| crystal | symmetry | system | functional | remark | mean electron effective mass [electron masses] |
|---|---|---|---|---|---|
| C4O2Se4 | P21/c | - | r2SCAN+D3(BJ) | - | 2.28 |
| boron oxide-I | - | [0001] axis strained uniaxially by -1.5% | GLLB-SC | doubtful: the result may have an error that comes from the set-up or the analysis | 2.14 |